Calculated properties

According to r2SCAN+rVV10, La5Te4S [I4/mmm] has a La 5d contribution to N(EF) in states per eV per La atom of 0.82, a La 4f contribution to N(EF) in states per eV per La atom of 0.19, a Te 5s contribution to N(EF) in states per eV per Te atom of 0.004, a Te 5p contribution to N(EF) in states per eV per Te atom of 0.072 and a S 3p contribution to N(EF) in states per eV per S atom of 0.042. According to r²SCAN, tetragonal Hf2NbGa [#123] has a hafnium electric field gradient (Vzz) of 1.86 ×10²¹ V/m², a ηQ(Hf) of 0.00, a magnitude of the Hf quadrupole coupling constant of 152 MHz, a highest pure quadrupole resonance frequency of hafnium of 32.6 MHz, a niobium electric field gradient (Vzz) of 8.12 ×10²¹ V/m² and a ηQ(Nb) of 0.00. According to r²SCAN, rhombohedral KAgB2Cl8 [#148] has a calculated direct band gap of 4.80 eV. According to r²SCAN, rhombohedral BaSr2(PO4)2 [#166] has an effective mass of electrons in the (001) plane of 1.5 mₑ and a conduction-band effective mass along c of 0.89 mₑ. At the HSE level, hexagonal K6CoSe4 [#186] shows a calculated bandgap energy of 2.6 eV. According to HSE, monoclinic MnAlTeO6 [#15] has a calculated bandgap energy of 2.3 eV. According to r²SCAN, tetragonal PaIrPd2 [#123] has a CIELAB lightness of 77, a CIE 1976 a* coordinate of 0.00, a b* value of 3 and a C* of 3. At the r²SCAN level, monoclinic Sr3Y2UN6 [#12] shows a mean Sr Bader volume of 17.2 Å³, a mean Y Bader volume of 13.5 Å³, a mean U Bader volume of 15.4 Å³ and a mean N Bader volume of 16.7 Å³. According to r²SCAN, Mn2WAl [P4/mmm] has an ε2^inter(3 eV) of 18 and an ε2^inter(5 eV) of 10. According to r²SCAN, trigonal Mg2Rh3Te [#164] has a bare conduction-electron plasma energy Ep of 3.51 eV, a lowest bare plasma energy over all polarisations of 3.43 eV, an energy of the lowest plasmon mode of 17.66 eV, a percentage of solar radiation absorbed by an opaque slab of 45 %, a light transmittance τv of a 10 nm layer of 25 % and a hyperbolic window width of 0.00 eV. According to HSE, monoclinic (CO2)(Cl2) [#12] has a calculated direct band gap of 4.76 eV and a calculated fundamental gap including spin–orbit effects of 4.57 eV. According to r2SCAN+rVV10, tetragonal Y4ScTe5 [#87] has a per-atom electron population of the occupied Y(4d) states of 2.3, a per-atom electron population of the occupied Sc(3d) states of 2.0, an occupied Sc 3d band centre relative to EF of -2.65 eV, a per-atom electron population of the occupied Te(5s) states of 1.6, an occupied Te 5s band centre relative to EF of -12.96 eV and a per-atom electron population of the occupied Te(5p) states of 4.5. According to r²SCAN, rhombohedral ScMg2Co9 [#166] has an intraband plasma frequency of 4.21 eV, a square root of the mean-square Fermi velocity of 3.58 ×10⁵ m/s, a resistivity–mean free path product (ρλ) of 13.3 ×10⁻¹⁶ Ω m², a lowest free-carrier plasma energy of 3.86 eV, a ħω_p (max) of 4.38 eV and an electrical resistivity times electron mean free path (ρ·λ) for transport along the best axis of 11.9 ×10⁻¹⁶ Ω m². According to HSE, rhombohedral NaPuS2 [#166] has a calculated direct band gap of 2.32 eV. According to r2SCAN+U, monoclinic Ba2VO4 [#14] has a net magnetization of 0.0 Bohr magnetons per atom. At the r²SCAN level, AcGaOS2 [Pbcm] shows a per-atom electron population of the occupied Ac(5f) states of 0.5, a band center ε_5f − E_VBM of occupied Ac states of -3.21 eV, a per-atom electron population of the occupied O(2p) states of 4.8, a band center ε_2p − E_VBM of occupied O states of -3.94 eV, a per-atom electron population of the occupied S(3p) states of 4.6 and a band center ε_3p − E_VBM of occupied S states of -2.01 eV. According to r2SCAN+rVV10 shifted to the HSE06 gap, RbYPuBr6 [P-31c] has a calculated excess of the optical onset over the energy gap of 0.04 eV, a photon energy at which the direct absorption coefficient reaches 10 μm⁻¹ of 1.77 eV, a coefficient of direct absorption for 589 nm light of 2.6 per μm and an ideal solar cell efficiency for a 0.5 μm thick absorber with direct absorption only of 25.9 %. According to r2SCAN+U+rVV10, Tl2MoBr4Cl2 [C2/m] has an electron m* at 19° relative to the a axis of 0.81 mₑ and an effective mass of electrons at an angle of 19° to the normal of the ab plane of 1.2 mₑ. At the r2SCAN+rVV10 level, monoclinic La2YScSb4 [#10] shows an yttrium electric field gradient (Vzz) of -0.36 ×10²¹ V/m², a ηQ(Y) of 0.35, a scandium electric field gradient (Vzz) of -0.12 ×10²¹ V/m², a ηQ(Sc) of 0.63, a magnitude of the Sc quadrupole coupling constant of 0.643 MHz and a highest pure quadrupole resonance frequency of scandium of 0.132 MHz. According to r²SCAN, orthorhombic Sc3RuIn [#69] has a CIELAB lightness of 77, a CIE 1976 a* coordinate of 0.00, a b* value of 4 and a C* of 4. According to r2SCAN+rVV10 shifted to the HSE06 gap, monoclinic C14H10N2O9Zn [#15] has a photon energy at which the direct absorption coefficient reaches 1 μm⁻¹ of 4.56 eV, a calculated excess of the optical onset over the energy gap of 0.18 eV, a photon energy at which the direct absorption coefficient reaches 10 μm⁻¹ of 4.90 eV, a coefficient of direct absorption for 589 nm light of 0.00 per μm and an ideal solar cell efficiency for a 0.5 μm thick absorber with direct absorption only of 0.0 %. At the r²SCAN level, monoclinic Ti3AuC [#11] shows an average partial charge on titanium by Bader partitioning of 1.23 e, an average partial charge on gold by Bader partitioning of -1.52 e and an average partial charge on carbon by Bader partitioning of -2.16 e. At the r²SCAN level, Am2CmN3 [P-3m1] shows a ΔEf with SOC of -1.467 eV atom⁻¹ and a DOS(EF) (with SOC) of 1.03 per eV per atom. According to r²SCAN, monoclinic AgSeO4 [#15] has a K/G of 1.61, a longitudinal wave speed cL of 2.89 km/s, a shear wave velocity of 1.69 km/s, an average speed of sound of 1.87 km/s, a Debye temperature of 223 K and a lower limit of lattice thermal conductivity of 0.56 W/m-K.